First-principles data

Ag in place of one Al atom in the top plane of the Al-terminated θ-CuAl2(001) surface; rev-vdW-DF2; height of Ag above the clean surface's top atoms 0.38 Å; displacement of Ag from the lattice site 0.57 Å; distance from Ag to the nearest Cu 2.64 Å; distance from Ag to the nearest Al 2.65 Å; Bader charge of Ag -0.51 e; largest displacement of a host atom 0.43 Å
Ag in place of one Ti atom 4.7 Å below the Si-terminated C54-TiSi2(111) surface, axes a < b < c; rev-vdW-DF2 (remark: the clean surface is partly reconstructed); height of Ag above the clean surface's top atoms -4.77 Å; displacement of Ag from the lattice site 0.09 Å; distance from Ag to the nearest Si 2.59 Å; distance from Ag to the nearest Ti 3.15 Å; Bader charge of Ag -0.33 e; largest displacement of a host atom 0.20 Å
(100) face of copper with one silver atom incorporated substitutionally in its first atomic layer; rev-vdW-DF2; height of Ag above the clean surface's top atoms 0.33 Å; displacement of Ag from the lattice site 0.33 Å; distance from Ag to the nearest Cu 2.62 Å; Bader charge of Ag -0.11 e; largest displacement of a host atom 0.05 Å
Al-terminated Al3Ti(110) slab with Ag substituted at one Al site 4.0 Å below the surface; rev-vdW-DF2; height of Ag above the clean surface's top atoms -3.88 Å; displacement of Ag from the lattice site 0.08 Å; distance from Ag to the nearest Ti 2.81 Å; distance from Ag to the nearest Al 2.81 Å; Bader charge of Ag -1.15 e; largest displacement of a host atom 0.18 Å
Ag_Ni defect 3.8 Å beneath the Si-terminated (111) surface of NiSi2; rev-vdW-DF2 (remark: metastable, as a structure with a displaced host atom lies lower); height of Ag above the clean surface's top atoms -3.69 Å; displacement of Ag from the lattice site 0.12 Å; distance from Ag to the nearest Si 2.50 Å; Bader charge of Ag -0.85 e; largest displacement of a host atom 0.31 Å
Ag_Ru defect 1.3 Å beneath the Al-terminated (100) surface of RuAl; rev-vdW-DF2; height of Ag above the clean surface's top atoms -1.31 Å; displacement of Ag from the lattice site 0.05 Å; distance from Ag to the nearest Al 2.65 Å; distance from Ag to the nearest Ru 2.92 Å; Bader charge of Ag -1.07 e; largest displacement of a host atom 0.17 Å
Ag in place of one Al atom 4.7 Å below the Al(111) surface; rev-vdW-DF2; height of Ag above the clean surface's top atoms -4.66 Å; displacement of Ag from the lattice site 0.04 Å; distance from Ag to the nearest Al 2.83 Å; Bader charge of Ag -1.05 e; largest displacement of a host atom 0.04 Å
Si-terminated CoSi2(111) slab with Ag substituted at one Si site 1.5 Å below the surface, silver relaxes away from the ideal site; rev-vdW-DF2; height of Ag above the clean surface's top atoms 0.78 Å; displacement of Ag from the lattice site 2.24 Å; distance from Ag to the nearest Si 2.47 Å; distance from Ag to the nearest Co 2.65 Å; Bader charge of Ag -0.16 e; largest displacement of a host atom 0.21 Å
one silver atom incorporated on the aluminum sublattice of Al3Sc at 4.9 Å below the Al/Sc-terminated (111) face; rev-vdW-DF2; height of Ag above the clean surface's top atoms -4.91 Å; displacement of Ag from the lattice site 0.03 Å; distance from Ag to the nearest Al 2.86 Å; distance from Ag to the nearest Sc 2.95 Å; Bader charge of Ag -1.23 e; largest displacement of a host atom 0.11 Å
substitutional Ag at a site 2.2 Å below the W(110) surface; rev-vdW-DF2; height of Ag above the clean surface's top atoms -2.19 Å; displacement of Ag from the lattice site 0.02 Å; distance from Ag to the nearest W 2.78 Å; Bader charge of Ag -0.47 e; largest displacement of a host atom 0.12 Å
Ag_Ta defect 4.0 Å beneath the Al-terminated (110) surface of Al3Ta; rev-vdW-DF2; height of Ag above the clean surface's top atoms -3.49 Å; displacement of Ag from the lattice site 0.49 Å; distance from Ag to the nearest Al 2.73 Å; Bader charge of Ag -1.16 e; largest displacement of a host atom 0.34 Å
one silver atom incorporated on the tungsten sublattice of tetragonal WSi2 at 1.2 Å below the silicon-terminated (112) face, silver relaxes away from the ideal site; rev-vdW-DF2; height of Ag above the clean surface's top atoms 0.46 Å; displacement of Ag from the lattice site 1.71 Å; distance from Ag to the nearest Si 2.49 Å; Bader charge of Ag -0.20 e; largest displacement of a host atom 0.90 Å
one silver atom incorporated in delta-phase Ni2Si at the nickel lattice site 4.4 Å below the (100) surface terminated by nickel, b < a < c setting; rev-vdW-DF2; height of Ag above the clean surface's top atoms -4.30 Å; displacement of Ag from the lattice site 0.09 Å; distance from Ag to the nearest Si 2.50 Å; distance from Ag to the nearest Ni 2.59 Å; Bader charge of Ag -0.20 e; largest displacement of a host atom 0.30 Å
one Ag-for-Si substitution 4.4 Å deep in tetragonal MoSi2(112) with Si termination; rev-vdW-DF2; height of Ag above the clean surface's top atoms -4.29 Å; displacement of Ag from the lattice site 0.09 Å; distance from Ag to the nearest Si 2.59 Å; distance from Ag to the nearest Mo 2.71 Å; Bader charge of Ag -0.41 e; largest displacement of a host atom 0.17 Å
single Ag-for-Si substitution 4.9 Å under the mixed Ni–Si termination of NiSi(111), b < a < c setting; rev-vdW-DF2; height of Ag above the clean surface's top atoms -4.80 Å; displacement of Ag from the lattice site 0.17 Å; distance from Ag to the nearest Ni 2.53 Å; distance from Ag to the nearest Si 2.64 Å; Bader charge of Ag -0.12 e; largest displacement of a host atom 0.38 Å
(111) face of platinum with one silver atom incorporated substitutionally in its first atomic layer; rev-vdW-DF2; height of Ag above the clean surface's top atoms 0.30 Å; displacement of Ag from the lattice site 0.30 Å; distance from Ag to the nearest Pt 2.84 Å; Bader charge of Ag 0.23 e; largest displacement of a host atom 0.06 Å
one silver atom incorporated on the aluminum sublattice of CoAl at 2.1 Å below the Al/Co-terminated (110) face; rev-vdW-DF2; height of Ag above the clean surface's top atoms -2.09 Å; displacement of Ag from the lattice site 0.03 Å; distance from Ag to the nearest Co 2.50 Å; distance from Ag to the nearest Al 2.83 Å; Bader charge of Ag -0.46 e; largest displacement of a host atom 0.14 Å